According to SevenNet-l3i5 (machine-learned potential), Ca2Ge3O8 (space group C2/m) (remark: without LO-TO splitting) has a highest Γ-point phonon frequency of 666 cm-1.